Ge(100)-p(2×2) (clean, buckled dimers), surface Ge atom (bonded to H and 3 Ge; 0.4 Å below the adsorbate-free surface's top heavy atom) beside the adsorbed product of the step MeOH → OMe* + H* (MeOH dissociates at a bond to H), surface coverage 0.78 nm⁻² by PBEsol ΔSCF on r2SCAN+rVV10 geometries (remark: a 3p hole stands in for the 3d one; the product may have lower forms) -> EB(Ge 3d5/2) (adsorbate-free surface E_vac = 0, calibrated to one experimental line) 33.86 eV, binding energy offset of the germanium 3d5/2 photoemission peak from the substrate's own peak 0.04 eV
amorphous In-Ga oxide (In:Ga = 1:2), Ga atom (bonded to 5 O at 1.85 to 2.18 Å), defect-free, quenched sample 8 by r2SCAN with semicore states (remark: such values missed their lab check; a learned potential made the glass) -> ⁷¹Ga QCC (C_Q) 25.9 MHz
Ir (space group Fm-3m), C-F pair (interstitial C and F off-centre on a vacant Ir site), 108-site supercell, 4.77 Å apart, sharing no host neighbours, C beside 6 Ir, F beside 3 Ir by PBEsol on rescaled r2SCAN geometries (remark: not checked against measurements; may include binding to the vacancy beside F; the interaction reaches far, so further shells and periodic images may matter) -> E_bind (> 0 attractive, < 0 repulsive) 0.118 eV
bixbyite indium sesquioxide (space group Ia3̄, No. 206), nearest-neighbor Mo_In–Mg_In pair, charge +1, spin 1/2, on the In site with 6 O at a mean 2.18 Å and the In site with 6 O at a mean 2.19 Å, about C1 symmetry, nucleus: In with 6 O at 2.11 to 2.43 Å, 3.41 Å from the atom with the most spin by hybrid DFT (HSE06) (remark: the isotropic part lacks core polarization) -> ¹¹⁵In isotropic hyperfine constant 36.2 MHz, axial component of the ¹¹⁵In hyperfine tensor, (A∥ − a_iso)/2 0.58 MHz
cassiterite (stannic oxide), nearest-neighbor Zn_Sn–Zn_Sn pair, charge -3, spin 1/2, about Cs symmetry, nucleus: Zn with 6 O at 2.05 to 2.21 Å, part of the defect, 2.21 Å from the atom with the most spin by PBEsol on HSE06 geometries (remark: a mean over unlike nuclei or directions; another electronic state than HSE06's; the isotropic part lacks core polarization) -> isotropic hyperfine coupling constant of ⁶⁷Zn -15.2 MHz, ⁶⁷Zn dipolar hyperfine coupling T (A∥ = a_iso + 2T) -1.85 MHz
wurtzite AlN (space group P63mc), B on Al's site next to Li on Al's site, charge -2, atom: B with 4 N at 1.54 to 1.74 Å, part of the defect by HSE06 ΔSCF on r2SCAN geometries (remark: such values missed their lab check, which had only other elements) -> B 1s core-level binding energy shift relative to substitutional B on the Al site in charge state 0 -1.22 eV
beta-silicon nitride (space group P6₃/m, No. 176), point defect Rhᵢ, charge +2, spin 1/2, about Ci symmetry, nucleus: N with 3 Si at 1.78 to 1.80 Å and 1 Rh at 2.29 Å, 2.29 Å from the atom with the most spin, mean of 2 alike, the lower in isotropic coupling's size of 2 such by r2SCAN on HSE06 geometries (remark: in a test radical the isotropic part was over 25% off the all-electron value) -> isotropic ¹⁴N hfcc 3.07 MHz, dipolar hyperfine coupling T of ¹⁴N (A∥ = A_iso + 2T) 0.44 MHz
Al- and W-codoped o-HfO₂ (Pca2₁), Al at 12.5% and W at 6.25% of the cation sublattice, zero external stress, one special quasi-random Hf₂₆Al₄W₂O₆₄ cell, domain-wall-free switching with interchange of the spacer and polar layers by r2SCAN+rVV10 (remark: not checked against measurements) -> ferroelectric switching barrier 12.7 meV per formula unit, end-point energy difference of the switching path (final minus initial) at fixed dopant arrangement -24.9 meV per formula unit, Ps along c (ΔP/2) 34.7 μC/cm2